[one-shot HSE06 on r²SCAN+rVV10 orbitals and geometries] a free-standing (-111) film of 6 cation layers cut from monoclinic (P21/c) Hf0.5Zr0.5O2, Hf and Zr in alternate planes, with 2 H2O taken up on each face, doped with 1 Ge for Hf per 44 Å² cell, dopants in the second cation layer at the face with the higher vacuum level before doping (remark: not checked against measurements): solution energy E_sol of Ge from rutile-type GeO₂, with release of monoclinic HfO₂ = 1.016 eV per Ge